Calculated properties

Fe₃UB₂ (P6/mmm) by DFT (r2SCAN) => bulk modulus 194 GPa
In₄RuLa (Pmma) by DFT (r2SCAN) => mean Bader charge (La) 1.39 e, mean Bader charge (Ru) -0.98 e, mean Bader charge (In) -0.10 e
Mg4NiRh (I422) by DFT (r2SCAN) => width of hyperbolic range 0.00 eV, mean interband ε2 from 800 to 2500 nm 20
HgC₄N₃H₅Cl₂ (P2₁/m) by r2SCAN+rVV10 => bulk over shear modulus 2.63, longitudinal sound speed 2.77 km/s, transverse sound speed 1.39 km/s, mean sound speed 1.56 km/s, Debye temperature 202 K, minimum lattice thermal conductivity 0.59 W/(m K)